Simulation summary

Within GGA-PBE, the (110) MnFeNi surface [I4mm] (film 3.5 angstroms in thickness) (remark: not the ground state) is found to have a mean NN distance of 2.423 Å, a slab thickness between the outermost nuclei of 2.078 Å and a minimum nearest-neighbour distance of 2.388 Å. Within GGA-PBEsol, the (111) NiTi2 surface [Fm-3m] (film 13.3 angstroms in thickness) is found to have a mean NN distance of 2.480 Å, a slab thickness between the outermost nuclei of 11.52 Å and a minimum nearest-neighbour distance of 2.469 Å. the (110) B3 MgO surface (film 21.2 angstroms in thickness) was studied in r²SCAN, where its mean NN distance equals 1.952 Å, its slab thickness between the outermost nuclei equals 19.25 Å and its minimum nearest-neighbour distance equals 1.868 Å. the (101) ordered W0.5Mo0.5Si2 surface [P4/mmm] (film 5.9 angstroms in thickness) was studied in GGA-PBEsol, where its mean NN distance equals 2.528 Å, its slab thickness between the outermost nuclei equals 4.643 Å and its minimum nearest-neighbour distance equals 2.512 Å. Within GGA-PBE, the (11-20) PbSnSTe surface [R3m] (film 4.4 angstroms in thickness) is found to have a mean NN distance of 2.761 Å, a slab thickness between the outermost nuclei of 2.229 Å and a minimum nearest-neighbour distance of 2.645 Å. The (110) surface of Fe2CoNi2 [I4mm] (3.5 Å film) was studied in GGA-PBEsol, where its mean NN distance equals 2.371 Å, its slab thickness between the outermost nuclei equals 1.748 Å and its minimum nearest-neighbour distance equals 2.292 Å. Within GGA-PBEsol, the (010) VGeSn surface [Fdd2] (film 6.7 angstroms in thickness) (remark: doubtful) is found to have a mean NN distance of 2.627 Å, a slab thickness between the outermost nuclei of 5.085 Å and a minimum nearest-neighbour distance of 2.505 Å. Within GGA-PBEsol, the (001) ordered Hf0.5Ti0.5O2 surface [P21] (film 15.1 angstroms in thickness) is found to have a mean NN distance of 1.969 Å, a slab thickness between the outermost nuclei of 14.37 Å and a minimum nearest-neighbour distance of 1.880 Å. Within GGA-PBEsol, the (100) surface of GaAl4As5 [Imm2] (6.0 Å film) is found to have a mean NN distance of 2.450 Å, a slab thickness between the outermost nuclei of 4.516 Å and a minimum nearest-neighbour distance of 2.434 Å. Within GGA-PBEsol, the (110) CoAg2Cu surface [P4mm] (film 3.8 angstroms in thickness) is found to have a mean NN distance of 2.457 Å, a slab thickness between the outermost nuclei of 2.121 Å and a minimum nearest-neighbour distance of 2.303 Å. Within GGA-PBEsol, the (11-20) Y2ScInN4 surface [R-3m] (film 6.7 angstroms in thickness) is found to have a mean NN distance of 2.151 Å, a slab thickness between the outermost nuclei of 5.049 Å and a minimum nearest-neighbour distance of 2.054 Å. Within GGA-PBEsol, the (001) TaNb2CN2 surface [Immm] (film 4.7 angstroms in thickness) is found to have a mean NN distance of 2.132 Å, a slab thickness between the outermost nuclei of 3.013 Å and a minimum nearest-neighbour distance of 2.095 Å. the (11-20) LuSi2 surface [P6/mmm] (film 10.2 angstroms in thickness) was studied in GGA-PBE, where its mean NN distance equals 2.543 Å, its slab thickness between the outermost nuclei equals 8.216 Å and its minimum nearest-neighbour distance equals 2.328 Å. Within GGA-PBEsol, the (11-20) FePt surface [R-3m] (film 6.7 angstroms in thickness) is found to have a mean NN distance of 2.565 Å, a slab thickness between the outermost nuclei of 5.269 Å and a minimum nearest-neighbour distance of 2.498 Å. Within GGA-PBEsol, the (001) high-pressure cubic PdF2 surface (film 10.5 angstroms in thickness) (remark: doubtful: the cells may differ in a second way, such as a distortion that only some of them made, so their differences needn't come from the stated change) is found to have a mean NN distance of 2.000 Å, a slab thickness between the outermost nuclei of 10.25 Å and a minimum nearest-neighbour distance of 1.992 Å. Within GGA-PBEsol, the (11-20) CdMgSSe surface [P3m1] (film 4.2 angstroms in thickness) is found to have a mean NN distance of 2.431 Å, a slab thickness between the outermost nuclei of 2.563 Å and a minimum nearest-neighbour distance of 2.383 Å.